{"formula": "perovskite (BaTiO₃)_8 containing 1 Ba-site La and 1 Ti-site Al", "case": "SG R3m, 1 SQS cell, unstressed", "xc": "r2SCAN+rVV10", "remark": "not checked against measurements", "avg. bond distance for Al [Å]": 1.983, "shortest Al bond length [Å]": 1.980, "effective coordination number of Al": 6, "maximum Al displacement from the ideal position [Å]": 0.03, "maximum O displacement from the ideal position [Å]": 0.09}
{"formula": "t-phase Hf₀.₅Zr₀.₅O₂ (P42/nmc) with 6.25% Al (cation-site basis) and 1.56% compensating O vacancies (O-site basis)", "case": "in-plane cell vectors of the polar phase's (001) plane scaled by +1% biaxial strain, own orientation of lowest energy, one special quasi-random Hf₁₅Zr₁₅Al₂O₆₃ cell", "xc": "r2SCAN+rVV10", "remark": "the tetragonal cell is distorted, and is tetragonal only on average", "mean bond length of aluminum atoms [Å]": 1.814}